When CdAt2 [Fdd2] is calculated with HSE06, the volume is 48 Å³ per atom. When CdIn2SnP4 [I-42m] is calculated with HSE06, the calculated band gap is 1.3 eV.